Computed values

1. AgGa2S3I (space group Cm): PET-MAD-S 1.6 (machine-learned potential) (remark: without LO-TO splitting) ω_max(Γ) 355 cm^-1